Calculated properties

We ran r2SCAN ΔSCF on r2SCAN+rVV10 geometries on a surface Ru atom (bonded to 9 Ru, and to O of the adsorbate; level with the adsorbate-free surface's top heavy atom) beside reacted AlMe2(OiPr) (split into C4H10AlO (on Ru) and CH3 (on Ru)) on pristine Ru(0001) (coverage 0.99 per nm²) (remark: its lab check passed, but had no case like this; other products may be lower) and found that its core-level Ru 3d5/2 binding energy (from the Fermi level, calibrated to one measured line) is 279.93 eV, its core-level Ru 3d5/2 binding-energy shift (relative to the substrate's own line) is -0.07 eV, its initial-state part of the Ru 3d5/2 shift (relative to the substrate's own line) is -0.02 eV and its final-state (screening) part of the Ru 3d5/2 shift (relative to the substrate's own line) is -0.05 eV.